Simulation summary

When PdAu₃Sb₆ (space group P3m1) is calculated with rVV10, the calculated E_gap is 0.00 eV.